DFT results

r2SCAN predicts that TaFeSi₂ [Pbam, no. 55] has an E_f of -0.4 eV/atom.
r2SCAN gives Zr₅TaC₆ [C2/m, no. 12] an E_f of -1.0 eV/atom.
PBEsol predicts that a (001) slab of Y₃Ag₃Ga₈ [Immm, no. 71] has a WF of 3.8 eV.
HSE06 predicts that BiAlTe [Pnma] has a theoretical smallest direct band-gap energy E_g,dir of 1.52 eV and a theoretical electronic band gap E_g with SOC included of 0.78 eV.
r²SCAN+rVV10 gives Ca₅Al₂Bi₆ [Pbam, no. 55] a shear modulus G of 23 GPa and an elastic modulus of 58 GPa.
r²SCAN+rVV10 gives Ga₂BiTe [I4₁/amd, no. 141] an E_f of 0.0 eV/atom.
QSGW predicts that GaAlSb2 [R3m] has a QSGW direct band gap of 1.38 eV.
r²SCAN+rVV10 gives H in an interstitial position (Hᵢ) in La₃Pd₄ [R-3, no. 148] an E_bind (single H interstitial) of 0.25 eV, a relaxation volume of one H interstitial of 4.0 Å³ and a change in total magnetic moment of the cell on adding one H atom of 0.00 μ_B.
r2SCAN gives YBi7V24O72 [C2] a mass density of 4.12 g/cm³, an energy relative to the most stable decomposition products of 48 meV/atom and an atomization energy per atom of 5.57 eV/atom.
r2SCAN gives the (321) surface of Sr3Rh4Sn4 [I-43m] an E_surf of 1.1 J m⁻².
the study of a defect in HSE06 (with r²SCAN's lattice and size correction) gives Zr on Bi's site in Bi2W3O10(TeO3)2 [C2/c] a HSE06 donor charge transition level below the conduction band minimum of 0.82 eV and a HSE06 ionization energy of the deepest defect level, measured from the nearer band edge of 0.82 eV.
r2SCAN predicts that Li₂Cu₄S₃ [C2/m, no. 12] has an E_f of -0.6 eV/atom.
r2SCAN predicts that Ag6PdF12 [R-3] has an elongation of the equilibrium crystal habit of 1, a degree of flatness of the equilibrium particle shape of 1.07, a proportion of the equilibrium particle surface occupied by the dominant facet type of 35 %, an area-weighted mean surface energy from the Wulff construction of 0.30 J m⁻², a 5 nm particle formation energy of -1.309 eV/atom and a sphericity of the equilibrium crystal shape of 0.90.
HSE06 predicts that Ge₃TeSe₂ [P3m1, no. 156] has a theoretical smallest direct band-gap energy E_g,dir of 0.80 eV and a theoretical electronic band gap E_g with SOC included of 0.69 eV.
r²SCAN+U gives a (001) slab of MgFeGaO₄ [Imma, no. 74] an E_surf of 1.4 J m⁻².
r²SCAN+rVV10 predicts that Ho₄In₃ [I4/mmm, no. 139] has a bulk modulus of 62 GPa.
r2SCAN predicts that Zr₃ON [R-3, no. 148] has a bulk modulus of 195 GPa.
r2SCAN predicts that an isolated Se solute atom in HfNb₂C₂ [Immm, no. 71] has an E_sol(Se_C) of 1.26 eV, a heat of solution of selenium on the carbon sublattice at the solubility limit of 3.73 eV and a relaxation volume of Se on the C site of 13.8 Å³.
derived from HSE06, and from the study of self-trapping (r²SCAN, with the carrier's self-interaction removed), with any spin-orbit correction gives BiZrO₄ [P-1, no. 2] a theoretical self-trapped electron level above the VBM (any SOC correction included in the gap) of 0.92 eV.
r²SCAN+rVV10 gives Y₅Te₇ [C2/m, no. 12] an area-weighted mean surface energy from the Wulff construction of 0.519 J m⁻², a proportion of the equilibrium particle surface occupied by the dominant facet type of 54 %, a degree of flatness of the equilibrium particle shape of 1.09, an elongation of the equilibrium crystal habit of 1.15, a sphericity of the equilibrium crystal shape of 0.85 and a 5 nm particle formation energy of -1.519 eV/atom.
r2SCAN predicts that a (010) slab of VO(AsO₄) [P2₁/c, no. 14] has an ionization potential of 8.5 eV.
r2SCAN predicts that Y₂CuO₄ [Cmce, no. 64] has a magnetization M of 0.0 μ_B/atom.
r²SCAN with the RPA's correction gives C54 TiSi₂ [Fddd, no. 70] a RPA-corrected average energy of a set of vacancies of 2.41 eV.
PBEsol gives orthorhombic CaMoO₃ a mass density of 5.28 g/cm³ and a DOS at E_F of 0.50 per eV per atom. In the lab, it shows a density of 5.171 g/cm³ (perovskite type, X-ray cell volume).
r²SCAN+rVV10 predicts that Ca₂Hg [Pnma, no. 62] has a bulk modulus of 32 GPa.
a hydrogen-like model (on r²SCAN+rVV10's band mass) predicts that H in an interstitial position (Hᵢ) in CdIn₄As₄Se [R3m, no. 160] (remark: a hydrogen-like estimate) has a HSE06 donor charge transition level below the conduction band minimum of 0.00 eV and a HSE06 ionization energy of the deepest defect level, measured from the nearer band edge of 0.00 eV.
r2SCAN gives a (10-10) slab of Sc₅Te₃ [P6₃/mcm, no. 193] a WF of 3.5 eV.
r2SCAN predicts that a (201) slab of KGa(SO₄)₂ [C2/m, no. 12] has an E_surf of 0.4 J m⁻².
r2SCAN predicts that La₁₇Sn₆WO₃₆ [P1, no. 1] has a V/N of 18 A^3/atom.
HSEsol predicts that CdAlSbTe [R3m, no. 160] has a magnetization M of 0.0 μ_B/atom.
r2SCAN predicts that a neutral N vacancy defect (VN) in GaHf₃N₂ [P6₃/mmc, no. 194] has a change in net magnetic moment per vacancy of 0.00 μ_B.
r2SCAN gives Ni₅Be₃ [Cmmm, no. 65] a shear modulus G of 92 GPa and an elastic modulus of 240 GPa.